[r2SCAN+rVV10] monoclinic ClF3 (C2/m): crystal lattice energy = 51.8 kJ/mol